Calculated properties

[transition-state theory with Eckart tunneling on PBE0-D3(BJ)//ωB97X-D3(BJ)] gas-phase abstraction Ru(C2H5)Cp(CO)2 + H → Ru(CH3CH)Cp(CO)2 + H2 (remark: not checked against measurements): log10 of the rate constant in cm³ molecule⁻¹ s⁻¹ (100 °C, high-pressure limit) = -11.4, log10 of the rate constant in cm³ molecule⁻¹ s⁻¹ (200 °C, high-pressure limit) = -11.2, log10 of the rate constant in cm³ molecule⁻¹ s⁻¹ (300 °C, high-pressure limit) = -11.1, log10 of the rate constant in cm³ molecule⁻¹ s⁻¹ (400 °C, high-pressure limit) = -11.0
[DD-PBE0 on HSE06 geometries] zinc-blende GeSi, nearest-neighbor H_{i}–B_{Ge} pair, an ordered alloy, charge -1, spin 1/2, about C3v symmetry, nucleus: B with 1 H at 1.32 Å and 3 Si at 2.05 Å, part of the defect, 3.06 Å from the atom with the most spin (remark: this charge is never the stable one; probably depends on the cell's size): isotropic ¹¹B hyperfine coupling a = 60.0 MHz, axial ¹¹B hyperfine coupling b (A∥ = a + 2b) = 6.49 MHz, quadrupole coupling eQVzz/h of ¹¹B = 1.05 MHz, net spin on the atom (in its Voronoi cell) = 0.090 electrons
[scalar-relativistic r²SCAN] an isolated pair of neutral Li and Pt atoms, lowest electronic state found, classical scattering by the repulsive part of the potential, Pt striking Li at rest, by laboratory energy (remark: not checked against measurements): nuclear stopping cross section (at 2911 eV) = 402 eV Å², nuclear stopping cross section (at 8733 eV) = 670 eV Å², nuclear stopping cross section (at 29110 eV) = 1030 eV Å², nuclear stopping cross section (at 87330 eV) = 1310 eV Å²
[r²SCAN+rVV10 on rescaled rev-vdW-DF2 geometries] Ni-terminated δ-Ni2Si(100) with Cu substituted for one Ni atom 4.4 Å below the surface, axes b < a < c (remark: the same calculation in rev-vdW-DF2 missed its lab check on pure metals; the clean slab may be magnetic): substitution energy (Cu taken from solid Cu, Ni returned to ferromagnetic solid Ni) = 0.71 eV
[transition-state theory on r²SCAN+rVV10] Si(100)-(2×1), with one H on each dimer atom, reaction Si-H* + TiI4 → Si-I* + TiHI3, 1.18 nm² cell, gas at 10 Pa (remark: not checked against measurements): Arrhenius activation energy of desorption of the gaseous product (250 °C) = 0.59 eV, log10 of the prefactor of desorption of the gaseous product in s⁻¹ (250 °C) = 18.5, log10 of the rate constant of desorption of the gaseous product in s⁻¹ (250 °C) = 12.8
[r²SCAN+rVV10] clean W(110) surface, reaction HfCp2Cl2 → C10H9Cl2Hf* + H* (by C-H scission; HfCp2Cl2 = dichlorobis(cyclopentadienyl)hafnium) at a full inhibitor layer of acetic acid (bound by AcOH → C2H3O2* + ½ H2; 7.4 per nm²), 1.48 nm² cell (remark: not checked against measurements; from a constrained structure, not a true saddle; the inhibitors move aside, over an unknown barrier): transition-state energy (relative to the separated reactants) = 5.73 eV, activation barrier (from the adsorbed state) = 6.28 eV, shift of the transition-state energy by the inhibitor (inhibited less uninhibited surface, each at its best site) = 8.06 eV
[HSE06-D3(BJ)//r²SCAN+rVV10] a-Al2O3 (7.2 OH/nm²), reaction W(CO)6 → W(CO)5* + CO at a full inhibitor layer of (dimethylamino)trimethylsilane (bound by SiMe3(NMe2) + H* → SiC3H9* + C2H7N; 2.7 per nm²), less one molecule per cell,, 1.11 nm² cell (remark: not checked against measurements; one patch of a glass that a learned potential made; the slab has a lower form): transition-state energy (relative to the separated reactants) = 0.77 eV, activation barrier (from the adsorbed state) = 1.55 eV, shift of the transition-state energy by the inhibitor (inhibited less uninhibited surface, each at its best site) = 0.31 eV, reaction energy (from the separated reactants to the adsorbed products) = -0.21 eV, reaction energy (from the separated reactants to the separated products) = 0.07 eV
[rev-vdW-DF2] OH-terminated α-cristobalite SiO2(101) with 4.9 single Si-OH groups per nm², band of the O-H stretch of weakly hydrogen-bonded OH bonded to Si (2 modes per cell) at the reacting site after the step O-H* + Si(nPr)Cl3 → O-SiCl3* + C3H8, 1.6 nm² cell (remark: the product may have lower forms): mean length of the stretching bonds = 0.975 Å
[HSE06 hybrid DFT] V_O near the a-HfO2/a-InGaZn4O7 interface, 6.7 Å into the amorphous InGaZn4O7 from interface 1, at a site bonded to 2 Ga + 1 Zn (remark: one site in one model): net spin moment (charge state +1) = 1 μB, shortest distance across the vacancy, Ga-Ga (charge state +1) = 2.81 Å, largest Hirshfeld spin of one atom, on Ga (charge state +1) = 0.28 μB
[HSE06 hybrid DFT] β-Ga2O3, Er_{Ga} defect, on the 4i site with 6 O neighbours at a mean 2.00 Å (remark: this charge state isn't settled): distance from the Er atom to its nearest neighbour, O (charge +1) = 2.15 Å, displacement of the Er atom from the lattice site (charge +1) = 0.20 Å, distance from the Er atom to its nearest neighbour, O (charge 0) = 2.13 Å, displacement of the Er atom from the lattice site (charge 0) = 0.15 Å
[rev-vdW-DF2] Cu(100) with one Cu atom 3.6 Å below the surface replaced by S (remark: this method missed its lab check on pure metals): substitution energy (S taken from gaseous H2S minus H2, Cu returned to solid Cu) = 0.57 eV, segregation energy (from the like site 5.4 Å deep, negative if this site is favored) = 0.09 eV
[r2SCAN meta-GGA] a-InGaZnO4 (low density, 4.75 g/cc), O atom (bonded to 1 In, 1 Ga and 1 Zn; 3.17 Å from the defect) at an O vacancy (charge +2; the missing O was bonded to 1 In and 2 Ga; nearest metals In at 2.5 Å, Ga at 2.6 Å, Ga at 2.8 Å, Zn at 3.3 Å and Zn at 3.3 Å) (remark: not checked against measurements; a learned potential made the glass; without the cell's charged background, about 0.2 eV higher per unit of positive charge; with the core hole its sign may differ): initial-state O 1s binding-energy shift (relative to its element's mean in the defect-free film) = 0.80 eV, initial-state O 1s binding-energy shift (relative to the same atom without the defect) = 0.38 eV